Calculated properties

HgAg₂SiSeS₃ (Cm) by r2SCAN → average phonon frequency of the Ag atoms 67 1/cm, average phonon frequency of the Hg atoms 53 1/cm, average phonon frequency of the Si atoms 367 1/cm, average phonon frequency of the Se atoms 149 1/cm, average phonon frequency of the S atoms 253 1/cm
Hf-Pd-Al compound Hf₆Pd₇Al₁₆ (Fm3̄m) by r2SCAN → mean linear thermal expansivity at 1000 K 10.5 ×10⁻⁶ K⁻¹, mean linear thermal expansivity at 1300 K 10.5 ×10⁻⁶ K⁻¹
L12 Al₃Lu by r²SCAN + SOC (remark: The undoped crystal's own electrons and holes change the coefficient by 10 μV/K or more up to 10²¹ per cm³ at 300 K, up to 10²¹ at 600 K and up to 10²¹ at 900 K, and the second set's often at heavier doping and lower temperature too. Those values, of which some even have their sign reversed, hang on the overlap, and on giving electrons and holes the same relaxation time. r2SCAN can close a real gap. HSE06 gives these bands no gap) → equilibrium electron-hole pair density of the undoped crystal at 300 K 5.8e+21 cm⁻³, equilibrium electron-hole pair density of the undoped crystal at 600 K 5.8e+21 cm⁻³, equilibrium electron-hole pair density of the undoped crystal at 900 K 5.8e+21 cm⁻³
copper gold fluoride CuAuF₆ (R3̄) by r2SCAN → vibrational Helmholtz energy A_vib at 50 K 48 meV atom⁻¹, vibrational Helmholtz energy A_vib at 100 K 46 meV atom⁻¹, vibrational Helmholtz energy A_vib at 200 K 33 meV atom⁻¹, vibrational Helmholtz energy A_vib at 298 K 11 meV atom⁻¹, vibrational Helmholtz energy A_vib at 600 K -96 meV atom⁻¹, vibrational Helmholtz energy A_vib at 1000 K -295 meV atom⁻¹
Ge₃As₂P (C2/m), free holes by HSE06 + SOC → Seebeck coefficient S at T = 300 K and doping concentration 1e+18 cm⁻³ 459 μV/K, Seebeck coefficient S at T = 300 K and doping concentration 1e+19 cm⁻³ 265 μV/K, Seebeck coefficient S at T = 300 K and doping concentration 1e+20 cm⁻³ 104 μV/K
strontium scandium aluminum oxide Sr₂ScAlO₅ (Cmc2₁) by r2SCAN → ω_max 820 1/cm, highest LO phonon frequency at Γ 820 1/cm, mean phonon frequency 346 1/cm, first-moment Debye temperature 664 K, maximum phonon gap width Δω_max 0 1/cm, zero-point energy (ZPE) 64.3 meV atom⁻¹
La2Zr2O7 (C2/m), holes by HSE06 + SOC → Seebeck coefficient S at T = 900 K and doping concentration 1e+18 cm⁻³ 821 μV/K, Seebeck coefficient S at T = 900 K and doping concentration 1e+19 cm⁻³ 623 μV/K, Seebeck coefficient S at T = 900 K and doping concentration 1e+20 cm⁻³ 425 μV/K, Seebeck coefficient S at T = 900 K and doping concentration 1e+21 cm⁻³ 228 μV/K
KCuZrS3 (Cmcm), at 300 K by r2SCAN → cutoff frequency for 50% of the phonon heat transport 61 1/cm, cutoff frequency for 90% of the phonon heat transport 158 1/cm